Calculations on HNiOCl (Cm) (spins 120° spiral) with PBEsol yield a net moment of 0.00 μB/atom.